transition-state theory on ωB97M-V//r2SCAN+rVV10 predicts that the reaction [C6H6N]* + Hf(OiPr)4 → OiPr* + [C6H6N]Hf(OiPr)3 (Hf(OiPr)4 = tetraisopropoxohafnium) at a full inhibitor layer of aniline (bound by aniline + OH* → C6H6N* + H2O; 4.2 per nm²) on amorphous HfO2 with 6.7 OH per nm² (1.19 nm² cell, gas at 10 Pa) (remark: not checked against measurements; crowded by its periodic images; from a constrained structure, not a true saddle; one patch of a glass that a learned potential made; the separated products may be too high; with estimated vibrations) has a log10 of net reaction events per site per second at 150 °C, disregarding competing reactions of -6.9, a log10 of net reaction events per site per second at 250 °C, disregarding competing reactions of -6.6 and a log10 of net reaction events per site per second at 350 °C, disregarding competing reactions of -6.3. transition-state theory on rev-vdW-DF2//r2SCAN+rVV10 predicts that the reaction MoCl5 → MoCl4* + Cl* at a full inhibitor layer of (3-aminopropyl)triethoxysilane (bound by APTES → SiC7H18NO2* + C2H5O*; 1.3 per nm²), less one molecule per cell, on clean W(110) surface (in-plane cell area 1.48 nm², pressure of the gas 10 Pa) (remark: not checked against measurements; its electronic state is in doubt; other bonds change too; the product can fall back, so it assumes a further step that takes 1 s; with estimated vibrations) has a log10 of net reaction events per site per second at 250 °C, disregarding competing reactions of 3.8, a log10 of net reaction events per site per second at 400 °C, disregarding competing reactions of 3.3 and a log10 of net reaction events per site per second at 550 °C, disregarding competing reactions of 2.9. transition-state theory on r2SCAN+rVV10 predicts that the reaction C4H10N* → C4H9N + H* at a full inhibitor layer of butylamine (bound by BuNH2 → C4H10N* + ½ H2; 2.5 per nm²) on clean Ru(0001) surface (1.57 nm² supercell) (remark: this method missed its lab check on layers' densities and losses; faster ways of decomposing weren't searched; the loss may only thin the layer) has a log10 of net reaction events per site per second at 150 °C, disregarding competing reactions of -1.1, a log10 of net reaction events per site per second at 250 °C, disregarding competing reactions of 2.8, a log10 of net reaction events per site per second at 350 °C, disregarding competing reactions of 5.4 and a log10 of net reaction events per site per second at 450 °C, disregarding competing reactions of 7.3. transition-state theory on optB88-vdW//r2SCAN+rVV10 predicts that the reaction O-H* + MoO2Cl2 → O-MoO2Cl* + HCl at a full inhibitor layer of trimethoxy(phenyl)silane (bound by SiPh(OMe)3 + H* → SiC8H11O2* + CH4O; 1.8 per nm²) on OH-terminated amorphous Al2O3 (7.2 OH nm⁻²) (in-plane cell area 1.11 nm², pressure of the gas 10 Pa) (remark: not checked against measurements; one patch of a glass that a learned potential made; the slab has a lower form; with estimated vibrations) has a log10 of net reaction events per site per second at 250 °C, disregarding competing reactions of -2.3, a log10 of net reaction events per site per second at 400 °C, disregarding competing reactions of -2.1 and a log10 of net reaction events per site per second at 550 °C, disregarding competing reactions of -1.9. transition-state theory on optB88-vdW//r2SCAN+rVV10 predicts that the reaction Ta(NtBu)(NMe2)3 → Ta(NtBu)(NMe2)2* + NMe2* (Ta(NtBu)(NMe2)3 = (tert-butylimido)tris(dimethylamido)tantalum) at a full inhibitor layer of butanethiol (bound by BuSH → C4H9S* + ½ H2; 6.1 per nm²), less one molecule per cell, on bare Cu(111) (1.48 nm² cell, gas at 10 Pa) (remark: not checked against measurements; a product has no bond to the surface, and might desorb; a surface atom is drawn up, over an unknown barrier; an inhibitor lifts off the surface, over an unknown barrier; an unconfirmed saddle; includes a rearrangement of the surface; the inhibitors move aside, over an unknown barrier; the product can fall back, so it assumes a further step that takes 1 s; with estimated vibrations) has a log10 of net reaction events per site per second at 150 °C, disregarding competing reactions of -24.5, a log10 of net reaction events per site per second at 250 °C, disregarding competing reactions of -22.9 and a log10 of net reaction events per site per second at 350 °C, disregarding competing reactions of -21.8. transition-state theory on HSE06-D3(BJ)//r2SCAN+rVV10 gives the reaction [C7H5O2]* + MoCl5 → Cl* + [C7H5O2]MoCl4 at a full inhibitor layer of benzoic acid (bound by PhCOOH + OH* → C7H5O2* + H2O; 3.4 per nm²) on OH-terminated amorphous SiO2 (4.1 OH nm⁻²) (in-plane cell area 1.45 nm², pressure of the gas 10 Pa) (remark: not checked against measurements; one patch of a glass that a learned potential made; the slab has a lower form; with estimated vibrations) a log10 of net reaction events per site per second at 250 °C, disregarding competing reactions of -15.5, a log10 of net reaction events per site per second at 400 °C, disregarding competing reactions of -12.2 and a log10 of net reaction events per site per second at 550 °C, disregarding competing reactions of -10.0. transition-state theory on rev-vdW-DF2//r2SCAN+rVV10 predicts that the reaction Ru(cymene)(chd) → Ru(cymene)* + chd* (Ru(cymene)(chd) = (1,3-cyclohexadiene)(p-cymene)ruthenium) at a full inhibitor layer of aniline (bound by aniline → C6H6N* + ½ H2; 4.5 per nm²) on bare TiN(100) (1.78 nm² cell, gas at 10 Pa) (remark: not checked against measurements; a surface atom is drawn up, over an unknown barrier; from a constrained structure, not a true saddle; the final products' energy is unknown; with estimated vibrations) has a log10 of net reaction events per site per second at 150 °C, disregarding competing reactions of -70.5, a log10 of net reaction events per site per second at 250 °C, disregarding competing reactions of -57.5 and a log10 of net reaction events per site per second at 350 °C, disregarding competing reactions of -48.6.